[HSE06] wurtzite AlN (space group P63mc), B on Al's site next to B on Al's site, charge +1, spin 1/2, about C1 symmetry, nucleus: N with 1 B at 1.66 Å and 3 Al at 1.93 to 1.95 Å, 2.49 Å from the atom with the most spin: smallest-magnitude principal value of the ¹⁴N hyperfine tensor = 11.1 MHz, ¹⁴N principal hyperfine coupling constant (middle by magnitude) = 11.2 MHz, A(¹⁴N) principal value (largest in magnitude) = 24.9 MHz, core spin-polarisation contribution to the ¹⁴N Fermi contact term = -4.29 MHz